Computed values

LAK on r²SCAN geometries run on amorphous form of InGaZnO4, In atom (bonded to 6 O; 3.90 Å from the defect) at interstitial H (charge +1; as a hydroxyl; nearest metals Ga at 2.3 Å, Zn at 2.5 Å, Zn at 2.5 Å, In at 2.6 Å and Zn at 2.7 Å) (remark: such values missed their lab check, which had only other elements; a learned potential made the glass) finished: nuclear quadrupole interaction constant C_Q(¹¹⁵In) = 213 MHz
LAK on r²SCAN geometries run on amorphous oxide with a metal composition of In:Ga:Zn = 10:1:1, In atom (bonded to 6 O; to 5 O without the defect; 2.68 Å from the defect) at interstitial H (charge -1; as a hydroxyl; nearest metals Zn at 2.5 Å, In at 2.6 Å, In at 2.7 Å, In at 3.4 Å and In at 3.6 Å) (remark: such values missed their lab check, which had only other elements; a learned potential made the glass; it may ionize in a larger cell; metals trap two of the electrons, and in HSE06 such forms are almost never as stable as charge +1; includes a lasting rearrangement of the glass) finished: nuclear quadrupole interaction constant C_Q(¹¹⁵In) = -295 MHz